## H-elimination step cyclo[CCH(O)CH2CH2CCHCHCH2]* → cyclo[CCH(O)CH2CH2CCHCHCH]* + H* on an Rh(100) slab
optB88-vdW//rev-vdW-DF2 results
remark: not checked against measurements
reaction energy (each species adsorbed separately): -0.26 eV

## the reaction SiH2I2* → SiHI2* + H* on Co/Si-terminated CoSi(100) precovered with 1.3 iPr-amd per nm², 1.56 nm² cell, iPr-amd: N,N'-diisopropylacetamidinate
rev-vdW-DF2 results
remark: not checked against measurements; a bond is so stretched that an adsorbate may be little more than its pieces
reaction energy (each species adsorbed separately): -0.60 eV

## 2×1 reconstruction of the clean Ge(001) surface, reaction Bi (second layer) + Ge (top layer) → Bi (top layer) + Ge (second layer) (direct exchange between the top two layers; the two bonded atoms swap places directly, with no adatom or vacancy to help), 2.56 nm² simulation cell
rev-vdW-DF2//r2SCAN+rVV10 results
remark: not checked against measurements
reaction energy: -0.85 eV

## the reaction AlCl3I* → AlCl2I* + Cl* on Al/Cu-terminated θ-CuAl2(101)
r2SCAN+rVV10//rev-vdW-DF2 results
remark: this method puts whole depositions too far uphill
reaction energy (each species adsorbed separately): -0.74 eV

## CH3OH(a) → CH2OH(a) + H(a) on the Ir(211) surface with a preadsorbed fluorine density of 12.8 atoms/nm², periodic surface cell of 1.09 square nanometres
RPBE//rev-vdW-DF2 results
remark: not checked against measurements
reaction energy (each species adsorbed separately): 0.55 eV

## surface reaction CHNH2_ads → CNH2_ads + H_ads on RuAl(110), Al/Ru termination
optB88-vdW//rev-vdW-DF2 results
remark: not checked against measurements
reaction energy (each species adsorbed separately): -0.67 eV

## the reaction CH3NH* → CH2NH* + H* on Mo/Si-terminated tetragonal MoSi2(110)
RPBE//rev-vdW-DF2 results
remark: not checked against measurements
reaction energy (each species adsorbed separately): 0.27 eV

## amorphous ZnSnO3, reaction Sn-O + H2 → Sn-H + H-O of one molecule with one Sn-O bond, at one 1.96 Å bond picked for a low transition state, with the attacked Sn bonded to 5 O, and the leaving O to 2 Zn and 1 Sn at angles of 104° and 124° to the bond
r2SCAN+rVV10 results
remark: this method missed its lab check on reaction energies; a learned potential made the glass; the search is unsure in glasses with a metal; reducing the cations instead may be far more favourable; the attacked bond doesn't fully break; the energy may include a settling of the glass
reaction energy (from the free gas and the empty glass, negative if favourable): 0.38 eV

## bond scission in adsorbed CH3CH(CH3)NH yielding CH3CH(CH3)N* + H* on the Ni/Si termination of NiSi(010) (Miller indices for b < a < c)
rev-vdW-DF2 results
remark: not checked against measurements
reaction energy (each species adsorbed separately): -0.22 eV

## reaction Hacac* → acac* + H* on Al-terminated Ni2Al3(10-11), Hacac: acetylacetone (enol), acac: acetylacetonate
rev-vdW-DF2 results
remark: not checked against measurements
reaction energy (each species adsorbed separately): -0.80 eV

## HCO* → CO* + H* on Si-terminated ZrSi2(021) (c < a < b)
rev-vdW-DF2 results
remark: not checked against measurements
reaction energy (each species adsorbed separately): -0.09 eV

## loss of the acetylacetonate ligand from Al(acac)(CH3)2* giving Al(CH3)2* + acac* on Co(0001), acac: acetylacetonate
RPBE//rev-vdW-DF2 results
remark: this method puts whole depositions too far uphill
reaction energy (each species adsorbed separately): 0.54 eV

## the reaction CH3CH2C* → CH3CHC* + H* on Si/Ti-terminated Ti5Si3(0001)
r2SCAN+rVV10//rev-vdW-DF2 results
remark: not checked against measurements; run without spin, with rev-vdW-DF2's change with spin added; the program warned about an electronic state
reaction energy (each species adsorbed separately): -0.88 eV

## the reaction Ti(CH3)Cl2* → Ti(CH3)Cl* + Cl* on Si/Ti-terminated C54-TiSi2(131) (axes a < b < c)
rev-vdW-DF2 results
remark: this method puts whole depositions too far uphill
reaction energy (each species adsorbed separately): -0.13 eV

## reaction Cu(vtms)* → Cu* + vtms* on Al/Cu-terminated η2-CuAl(001) (axes b < c < a), vtms: vinyltrimethylsilane, SiC5H12
RPBE//rev-vdW-DF2 results
remark: this method puts whole depositions too far uphill
reaction energy (each species adsorbed separately): -0.10 eV

## a-Hf2Si2O5N2, reaction Si-N + HBr → Si-Br + H-N of one molecule with one Si-N bond, site-averaged over 3 representative bonds
PBE0-D3(BJ) on r2SCAN+rVV10 geometries results
remark: the same calculation in r2SCAN+rVV10 missed its lab check on reaction energies; a learned potential made the glass; the search is unsure in glasses with a metal; many such bonds gave no path; at some sites the attacked bond doesn't fully break
reaction energy (from the free gas and the empty glass, negative if favourable): 0.29 eV

## N2O* → N2* + O* on EtCp-precovered Mo(110) (2.3 EtCp/nm²), periodic surface cell of 1.75 square nanometres
RPBE//rev-vdW-DF2 results
remark: not checked against measurements; an adsorbed state may be short-lived; it may split as it lands
reaction energy (each species adsorbed separately): -2.44 eV

## the reaction O2* → 2 O* on Ru(0001) precovered with 5.9 CH3 per nm², 1.02 nm² cell
RPBE//rev-vdW-DF2 results
remark: not checked against measurements; an adsorbed state may be short-lived
reaction energy (each species adsorbed separately): -3.17 eV

## ZnF2(110), ligand transfer F* + NbCl5 → Cl* + NbFCl4, which hands Cl to a top Zn atom (originally bonded to 5 F), 1.65 nm² cell
ωB97M-V//r2SCAN+rVV10 results
remark: not checked against measurements; the product has a lower form
reaction energy (from the most strongly bound state found to the separated products): 2.01 eV

## bare Pt(111) surface, reaction Ta(NMe2)5 → Ta(NMe2)4* + NMe2* (dissociative adsorption), 1.07 nm² simulation cell
rev-vdW-DF2//r2SCAN+rVV10 results
remark: not checked against measurements; its electronic state is in doubt
reaction energy (from the separated reactants to the product): -1.65 eV

## the reaction SiF4* → SiF3* + F* on Si-terminated MnP-type RhSi(011) (axes b < a < c) precovered with 15.2 Si per nm², 1.58 nm² cell
optB88-vdW//rev-vdW-DF2 results
remark: not checked against measurements
reaction energy (each species adsorbed separately): -0.65 eV

## bare bixbyite Sc2O3(111), ligand transfer O* + CCl4 → O-CCl3* + Cl*, which hands Cl to a top Sc atom (originally bonded to 5 O), 1.67 nm² cell
RPBE//r2SCAN+rVV10 results
remark: not checked against measurements; the ligand ends on another atom
reaction energy (from the separated reactants to the product): -1.84 eV

## (110)-oriented AlAs surface, otherwise free of adsorbates, reaction CH3* → CH2* + H* (decomposition of an adsorbed fragment; the group's H moves to a surface Al atom that is two bonds from its site, and its C atom bonds to a surface As atom that is bonded to its site) at two bonded surface atoms (Al-CH3 and As-H), computational cell spanning 1.36 nm^2
RPBE//r2SCAN+rVV10 results
remark: not checked against measurements
reaction energy: 1.34 eV

## bare Si0.5Ge0.5(100) with buckled dimers (p(2×2)), etch step (*Ge)2(*SiF)GeF → the surface without it + GeF2(g) (GeF2 leaving, with its neighbour's F; once the site has reacted with 1 F2), lateral cell size: 1.22 nm²
r2SCAN+rVV10 results
remark: this method missed its lab check on desorption; for the first to leave a perfect terrace; one random arrangement of the alloy; other bonds change too
reaction energy (to the separated products): 4.68 eV
desorption energy of the gaseous product: 1.16 eV